DFT results

With r2SCAN, we obtain for Ni2HfSc3 (space group Pmc2_1) a colour CIELAB (L*) of 76, a colour CIELAB (a*) of -1, a colour CIELAB (b*) of 5 and a colour CIELAB (C*) of 5. With r2SCAN, we obtain for half-Heusler BiPtEr a colour CIELAB (L*) of 75, a colour CIELAB (a*) of 1, a colour CIELAB (b*) of -4 and a colour CIELAB (C*) of 4.